Computed values

Calculations on the neutral selenium vacancy (site 7 of 7) in Hf₃TaSe₇Te (space group P3m1) (supercell size: 36 atoms) with PBE+D3(BJ) yield a density of states within about 0.4 eV of the Fermi level of 0.404 states/eV per atom.

Calculations on YScTa₂Ga₄As₄ (space group C222) with PBE yield a density of states within about 0.4 eV of the Fermi level of 0.440 states/eV per atom.

With PBE, we obtain for carbon substituting for boron (site 2 of 3) in molybdenum diboride (space group P6₃/mmc) (1 in every 32 substituted) a density of states within about 0.4 eV of the Fermi level of 0.293 states/eV per atom.

With PBEsol, we obtain for Nb₂Ti₂C₃N (space group I4/mmm) a density of states within about 0.4 eV of the Fermi level of 0.330 states/eV per atom and an energy of mixing from NbTiN2 and NbTiC2 in the P4/mmm structure of -29.91 meV/atom.

With r2SCAN, we obtain for the neutral niobium vacancy (3-fold site) in Ti₂NbAlC₂ (space group P3m1) (supercell size: 48 atoms) (remark: doubtful: the average over energy may be far from the value at the Fermi level itself, and can even change the other way) a density of states within about 0.4 eV of the Fermi level of 0.350 states/eV per atom.

Calculations on a sheet of ZrTiTe2P with PBEsol yield a density of states within about 0.4 eV of the Fermi level of 0.445 states/eV per atom and an energy of mixing from Ti2Te2P and Zr2Te2P as such sheets of 24.71 meV/atom.

Calculations on antimony substituting for silicon (site 2 of 2) in PtPdSi₂ (space group Pmn2₁) (doped with 25% antimony) with WC yield a density of states within about 0.4 eV of the Fermi level of 0.339 states/eV per atom.

Calculations on Ge₄Si₃C (space group P3m1) with GFN1-xTB (tight binding) yield a density of states within about 0.4 eV of the Fermi level of 0.106 states/eV per atom.

Calculations on ruthenium substituting for nickel in CoNi₃Si₈ (space group Pm3̄m) (1 in every 12 substituted) with LAK (remark: doubtful) yield a density of states within about 0.4 eV of the Fermi level of 0.140 states/eV per atom.

Calculations on iron substituting for aluminum (next to 6 Al and 6 Ti) in r-TiAl₂ (1 in every 16 substituted) with LDA yield a density of states within about 0.4 eV of the Fermi level of 0.527 states/eV per atom.

With LDA, we obtain for VPtSi (space group F-43m) a density of states within about 0.4 eV of the Fermi level of 0.893 states/eV per atom.

With PBE, we obtain for a neutral carbon interstitial in manganese diboride (space group P6/mmm) (supercell size: 24 atoms) (remark: not the ground state) a density of states within about 0.4 eV of the Fermi level of 0.434 states/eV per atom, a spin polarisation near the Fermi level of -1.36 %, a net spin moment of the cell of 12.16 μB and a largest spin moment on one atom of 1.947 μB.

With PBE+D3(BJ), we obtain for ZrTiSe₄ (space group P2/m) (at a (100) biaxial strain of +2.4%) a density of states within about 0.4 eV of the Fermi level of 0.243 states/eV per atom.

With PBE, we obtain for TiWCo₄ (space group P6̄m2) a density of states within about 0.4 eV of the Fermi level of 1.490 states/eV per atom, a spin polarisation near the Fermi level of -6.17 % and a largest spin moment on one atom of 0.902 μB.

Calculations on the neutral aluminum vacancy (site 3 of 6) in Al₃N₂P (space group P3m1) (supercell size: 36 atoms) with LDA yield a density of states within about 0.4 eV of the Fermi level of 0.168 states/eV per atom.

With LDA, we obtain for CoNi4Al5 (space group Cmmm) a density of states within about 0.4 eV of the Fermi level of 0.494 states/eV per atom and a largest spin moment on one atom of 0.000 μB.

With WC, we obtain for La8SnPb5 (space group I-4) a density of states within about 0.4 eV of the Fermi level of 0.701 states/eV per atom and an energy of mixing from La4Pb3 and La4Sn3 in the I-43d structure of 0.003 meV/atom.

With PBEsol, we obtain for V₁₂FeCoNi₂ (space group Fm3̄) a density of states within about 0.4 eV of the Fermi level of 1.012 states/eV per atom and an energy of mixing from V6CoNi and V6FeNi in the Pm-3 structure of -2.450 meV/atom.

Calculations on a neutral Ru vacancy in WRu (space group P-6m2) (36-atom cell) with PBEsol yield a density of states within about 0.4 eV of the Fermi level of 0.865 states/eV per atom.

With r2SCAN, we obtain for boron substituting for carbon in TaMoCN (space group P6̄m2) (doped with 25% boron) a density of states within about 0.4 eV of the Fermi level of 0.508 states/eV per atom.

With LDA, we obtain for oxygen substituting for nitrogen in La₂NP (space group R3̄m) (+1% (0001) biaxial strain ({111} of the parent cubic lattice), 1 out of 7 replaced) a density of states within about 0.4 eV of the Fermi level of 0.148 states/eV per atom.

With LDA, we obtain for TiIrO3 (space group R3c) a density of states within about 0.4 eV of the Fermi level of 0.704 states/eV per atom and a largest spin moment on one atom of 0.001 μB.

Calculations on Sr₄Bi₃ (space group I4̄3d) with PBE+D3(BJ) (remark: doubtful) yield a density of states within about 0.4 eV of the Fermi level of 0.529 states/eV per atom.

Calculations on a neutral Li interstitial in LiAu2 (space group P-3m1) (under +1.2% of biaxial strain in the (0001) plane ({111} on the underlying cubic axes), 27-atom cell) with PBE+D3(BJ) yield a density of states within about 0.4 eV of the Fermi level of 0.242 states/eV per atom.

Calculations on germanium substituting for phosphorus in Pt₅InP (space group P4/mmm) (1 in every 4 substituted) with revPBE yield a density of states within about 0.4 eV of the Fermi level of 0.251 states/eV per atom.

With SCAN, we obtain for a neutral Hf vacancy in HfZrN2 (space group P4/mmm) (under -0.8% of biaxial strain in the (001) plane, 32-atom cell) a density of states within about 0.4 eV of the Fermi level of 0.278 states/eV per atom.

With r2SCAN+rVV10, we obtain for W₂SeTe₃ (space group Pm) a density of states within about 0.4 eV of the Fermi level of 0.247 states/eV per atom.

Calculations on dipalladium silicide (space group Pnma) with r2SCAN yield a density of states within about 0.4 eV of the Fermi level of 0.182 states/eV per atom.

With PBE, we obtain for arsenic substituting for silicon (6-fold site) in NbReSi (space group P31m) (1 in every 9 substituted) a density of states within about 0.4 eV of the Fermi level of 0.512 states/eV per atom.

Calculations on a neutral Ru vacancy (site 1 of 3) in Ru5CuAl6 (space group Cmmm) (24-atom cell) with WC yield a density of states within about 0.4 eV of the Fermi level of 0.494 states/eV per atom.

Calculations on aluminum substituting for silicon (next to 2 Ge, 3 Si, 2 V and 3 W) in VW₂Ge₃Si₃ (space group Cm) (1 in every 9 substituted) with r2SCAN+SOC yield a density of states within about 0.4 eV of the Fermi level of 0.304 states/eV per atom.

Calculations on tin substituting for aluminum in NaAlSi (space group P4/nmm) (1 in every 8 substituted) with LDA yield a density of states within about 0.4 eV of the Fermi level of 0.179 states/eV per atom.